Simulation summary

compound  space group  case  functional  remark  result
GeSiN2S  Cm, #8  -  PBEsol+D3  -  directional harmonic mean hole mass ⟨1/m_h*⟩⁻¹ 1.488 m_e
La4S3OTe2  C222, #21  -  DFT (PBEsol)  doubtful  directional harmonic mean hole mass ⟨1/m_h*⟩⁻¹ 0.467 m_e
Pb4SSe2Te  C2/m, #12  -  DFT (PBEsol)  doubtful  directional harmonic mean hole mass ⟨1/m_h*⟩⁻¹ 0.106 m_e
Al6WO12  R-3, #148  -  DFT (r2SCAN)  doubtful  directional harmonic mean hole mass ⟨1/m_h*⟩⁻¹ 0.996 m_e
double perovskite Ca2ZnWO6  -  -  DFT (LDA)  -  directional harmonic mean hole mass ⟨1/m_h*⟩⁻¹ 0.765 m_e
Sc4O3Se2S  C2, #5  -  DFT (PBE)  -  directional harmonic mean hole mass ⟨1/m_h*⟩⁻¹ 0.622 m_e; Voigt–Reuss–Hill shear modulus 34.11 GPa; aggregate Young's modulus Y (VRH) 92.26 GPa; maximum zone-centre phonon frequency ω_max of the modelled cell 413.8 cm^-1; enthalpy of mixing ΔH_mix from the R32 end members Sc4O3S3 and Sc4O3Se3 0.943 meV atom⁻¹; Poisson's ratio from the Hill-averaged bulk and shear moduli 0.352
CsKH2F4  I422, #97  -  PBE+D3(BJ)  -  directional harmonic mean hole mass ⟨1/m_h*⟩⁻¹ 2.963 m_e
AlGaHfMoO8  Cm, #8  -  SCAN  doubtful  directional harmonic mean hole mass ⟨1/m_h*⟩⁻¹ 6.092 m_e
cubic spinel Ge3N4  -  -  GLLB-SC  doubtful  directional harmonic mean hole mass ⟨1/m_h*⟩⁻¹ 0.904 m_e
LiMnAsO4  I-4, #82  -  DFT (PBE)  doubtful  directional harmonic mean hole mass ⟨1/m_h*⟩⁻¹ 8.751 m_e
In5GaTe2Se4  Cm, #8  2D sheet, 1 monolayer  r2SCAN+rVV10  -  directional harmonic mean hole mass ⟨1/m_h*⟩⁻¹ 0.257 m_e
Al5P2As3  I-4m2  -  DFT (PBEsol)  -  directional harmonic mean hole mass ⟨1/m_h*⟩⁻¹ 0.295 m_e; Voigt–Reuss–Hill shear modulus 41.82 GPa; aggregate Young's modulus Y (VRH) 106.4 GPa; single-crystal elastic constant C11 142.3 GPa; single-crystal elastic constant C12 32.86 GPa